Q: What does PBEsol ΔSCF on r2SCAN+rVV10 geometries give for a surface Hf atom (bonded to 6 O, and to F of the adsorbate; 1.7 Å below the adsorbate-free surface's top heavy atom; one of 2 alike) beside reacted ClF3 (split into ClF2 (on Hf) and F (on Hf)) on hydroxylated (1̄11) face of monoclinic-phase HfO₂ bearing 2.3 terminal and 2.3 bridging OH groups per square nanometer (surface coverage 0.76 nm⁻²) (remark: its lab check passed, but had no case like this; other products may be lower; less sure for a transition metal in a compound)?
A: The ΔBE(Hf 4f7/2) vs. the substrate peak is 0.17 eV.